| Compound | Space group | System | Theory | Remark | Result |
|---|---|---|---|---|---|
| CoSi(100) slab with one Ag atom substituted at the Si site 0.6 Å below its Co/Si-terminated surface | - | structural relaxation displaces silver from the site | rev-vdW-DF2 | this method missed its lab check on pure metals | segregation energy ΔE$_{seg}$ referenced to a like site 4.4 Å beneath the surface (negative values favour this site) -0.96 eV |
| cubic AlNi | Pm$\bar{3}$m | Cr substituting for Al at the (112) antiphase boundary, fault vector 1/2[11$\bar{1}$] | DFT-r2SCAN | not checked against measurements; this method probably overstates the magnetism | E$_{seg}$ at the site nearest the fault plane, negative for binding -0.307 eV |
| hexagonal Ru | P6$_3$/mmc | silicon on the ruthenium sublattice at the γ$_{us}$ configuration for (0001) slip by 1/3[1$\bar{1}$00] | RPBE on r2SCAN geometries | not checked against measurements; the reference site may not be converged | E$_{seg}$ at the site nearest the fault plane, negative for binding -0.469 eV |
| cubic GaP | F$\bar{4}$3m | Ti_Ga at the ISF on the (111) plane, charge state +1 | HSE06 on r2SCAN geometries (VASP) | not checked against measurements; uncertain by about 0.005 eV from the potential step across the fault | dopant segregation energy at the site closest to the fault plane, taken from the side of the polar fault with the lower dopant energy, negative values meaning segregation is favored -0.071 eV |
| cubic GaSb | F$\bar{4}$3m | Sc_Ga at the (111) CTB, rotation-type twin, total supercell charge 0 | PBEsol on r2SCAN geometries | not checked against measurements | E$_{seg}$ at the site nearest the fault plane, negative for binding -0.068 eV |
| cubic Nb | Im$\bar{3}$m | bismuth on the niobium sublattice at the γ$_{us}$ configuration for (110) slip by 1/2[1$\bar{1}$1] | DFT-r2SCAN | not checked against measurements | E$_{seg}$ at the site nearest the fault plane, negative for binding -0.002 eV; change in fault energy per 1% of sites, estimated for a dilute random solid solution 16.9 mJ/m² |
| cubic Si | Fd$\bar{3}$m | interstitial platinum at a coherent (111) twin boundary, charge state 0 | HSE06 on r2SCAN geometries (VASP) | not checked against measurements | segregation energy at the lowest-energy site in the fault (negative = bound) -0.192 eV |
| Ge | Fd-3m | interstitial Pt at the coherent twin boundary on (111), charge 0 | r2SCAN (VASP) | not checked against measurements | segregation energy at the lowest-energy site in the fault (negative = bound) -0.165 eV |